Calculated properties

Calculations on Fe_Ga in GaAl7N8 [Cm] (ordered phase of the alloy, optimal growth conditions for incorporation, chemical potentials of -0.09 eV (Fe) and -0.27 eV (Ga) relative to their elemental references) with r²SCAN with HSE06 band edges (remark: not checked against measurements) yield a formation energy (charge +2, Fermi level at VBM) of 0.26 eV, a formation energy (charge +1, Fermi level at VBM) of 0.52 eV, a formation energy (charge 0, Fermi level at VBM) of 1.42 eV, a formation energy (charge -1, Fermi level at VBM) of 5.09 eV, a formation energy (charge -2, Fermi level at VBM) of 10.65 eV and a defect formation energy E^f for a mid-gap Fermi level of 1.42 eV.
Calculations on an O vacancy near the (0001)-oriented 4H-SiC/Al2O3 interface (interface 2 between 4H-SiC (C face, (000-1)) and amorphous Al2O3, 2.2 Å into the Al2O3, 3 Al nearest neighbours) with DFT-r2SCAN (remark: one site in one model; a metastable level in HSE06; includes a wider rearrangement of the stack; not converged with the cell's size; a lower structure may be missing; the same calculation in HSE06 missed its lab check) yield a position of the +2/+1 charge transition level relative to the valence-band maximum of 4H-SiC of 1.29 eV.
Calculations on a pair of neutral Mg and P atoms in vacuum (lowest-lying state found, measured from the free-atom dissociation limit) with scalar-relativistic ωB97M-V (remark: not checked against measurements) yield an interaction potential at an internuclear distance of 1.5 Å of 8.819 eV, an interaction potential at an internuclear distance of 1.6 Å of 5.850 eV, an interaction potential at an internuclear distance of 1.8 Å of 2.055 eV, an interaction potential at an internuclear distance of 2 Å of 0.338 eV and an interaction potential at an internuclear distance of 2.2 Å of -0.251 eV.
With LC-ωPBE-D3(BJ)/SMD//B3LYP-D4, we obtain for the splitting of the silicon model compound SiH2(OH)-SiH2OH at the Si-Si bond by the F⁻ anion in water (microsolvated by 3 extra waters, 1 mol/L etchant, associative route) (remark: this method missed its lab check) a ΔG of the reactant complex vs. separated reactants (25 °C) of 16.0 kJ mol⁻¹, an activation free energy from the separated reactants to the first transition state (Si–F bond formation) at 25 °C of 41.7 kJ mol⁻¹, a free energy of intermediate 1 (adduct) at 25 °C with respect to the separated reactants of 32.8 kJ mol⁻¹, a ΔG(TS2, Si–Si cleavage) vs. separated reactants at 25 °C of 85.5 kJ mol⁻¹, a free energy of intermediate 2, with the bond cleaved and a new group on the centre, relative to the isolated reactants at 25 °C of 75.2 kJ mol⁻¹ and a ΔG_PC relative to isolated reactants (T = 25 °C) of -74.1 kJ mol⁻¹.
With r²SCAN+rVV10, we obtain for the reaction BH3(g) → BH2* + H* (dissociative adsorption) at the two atoms of one dimer (bare Ge and bare Ge) on bare germanium (001) wafer surface, 2×1 reconstructed (2.56 nm² surface cell) (remark: not checked against measurements) a ΔE_ads before reaction (negative if bound) of -1.48 eV.
With RPBE//rev-vdW-DF2, we obtain for the reaction CH2COH* → CH2CO* + H* on Ir(111) (remark: not checked against measurements) a reaction energy for separately adsorbed reactants and products of 0.11 eV.
Calculations on the reaction [C5H7O2]* + MoO2Br2 → Br* + [C5H7O2]MoO2Br* at a full inhibitor layer of acetylacetone (enol) (bound by Hacac → C5H7O2* + ½ H2; 3.3 per nm²) on bare Mo(110) slab (1.54 nm² supercell) with rev-vdW-DF2//r²SCAN+rVV10 (remark: not checked against measurements) yield a reaction energy to the adsorbed products, relative to the separated reactants of -0.10 eV.
With ωB97M-V//ωB97X-D3(BJ), we obtain for electron-impact ion-pair formation from gas-phase WCl2(NH2) yielding WCl2⁺ and NH2⁻ (remark: not checked against measurements) a thermodynamic threshold energy at 0 K of 11.65 eV.